crystal  system  theory  remark  33 component of the piezoelectric stress tensor e [C/m²]  31 component of the piezoelectric stress tensor e [C/m²]  32 component of the piezoelectric stress tensor e [C/m²]  15 component of the piezoelectric stress tensor e [C/m²]  24 component of the piezoelectric stress tensor e [C/m²]
ferroelectric orthorhombic (Pca2_1) Hf0.25Zr0.75O2 with 1.56% uncompensated oxygen vacancies (per O site)  stress-free, one quasi-random Zr24Hf8O63 cell, single domain, axis 1 the long one and 3 along the polarization as counted from fluorite  HSE06  not checked against measurements  -1.52  -1.84  -1.66  -0.29  0.62